Calculated properties

1. TaCu (P-6m2): MACE-MPA-0 (machine-learned potential) lowest optical phonon frequency at Γ (imaginary shown as negative) 69.42 1/cm
2. Cd3In3P3Se2S (Cm), at 1 GPa: r²SCAN lowest optical phonon frequency at Γ (imaginary shown as negative) 42.94 1/cm
3. Co4 Hf1 Sc1 (No. 216): GGA-PBEsol lowest optical phonon frequency at Γ (imaginary shown as negative) 134.0 1/cm, total EPC strength λ 0.288, electron mean free path λ (300 K) 3.433 nm
4. Cu2 Hf3 (No. 139), at p = 4 GPa: r²SCAN lowest optical phonon frequency at Γ (imaginary shown as negative) 87.31 1/cm
5. Cu1 Li1 Na1 P1 S4 (No. 82): GGA-PBEsol lowest optical phonon frequency at Γ (imaginary shown as negative) 65.26 1/cm, average electronic part of the relative permittivity 5.768, static refractive index n(0) averaged over directions 2.402, birefringence n∥ − n⊥ relative to the optic axis 0.000
6. Hg3Se2Te (P3m1): Stillinger-Weber (force field) lowest optical phonon frequency at Γ (imaginary shown as negative) 34.70 1/cm
7. Ca1 Ga2 S2 Se2 (No. 66): HSE12 lowest optical phonon frequency at Γ (imaginary shown as negative) 52.79 1/cm
8. Ba1 Ir1 O6 Si1 (No. 149): r²SCAN lowest optical phonon frequency at Γ (imaginary shown as negative) 88.55 1/cm